PBEsol on HSE06 geometries gives a C dangling bond (backed by three Si) (charge -1; 0.7 Å into the 4H-SiC from the interface; nearest its centre are C at 0.0 Å, Si at 1.8 Å and Si at 1.8 Å) in a stack of nitrided SiO2 on the (11-20) face of 4H-SiC (remark: atoms' shifts narrowly missed their lab check; one small model of the interface) an initial-state contribution to the defect-induced C 1s binding-energy shift of an atom 0.0 Å from the defect's center of -1.85 eV, an average initial-state Si 2p BE shift due to the defect for 3 atoms 1.8 Å from its center of -0.92 eV, an initial-state contribution to the defect-induced O 1s binding-energy shift of an atom 2.8 Å from the defect's center of -0.64 eV, an initial-state contribution to the defect-induced O 1s binding-energy shift of an atom 2.9 Å from the defect's center of -0.63 eV, an initial-state contribution to the defect-induced N 1s binding-energy shift of an atom 3.0 Å from the defect's center of -0.61 eV and a defect-induced C 1s core-level binding energy shift (initial-state approximation, single atom at 3.0 Å from the defect centre, lower-valued of 2 groups there) of -0.65 eV.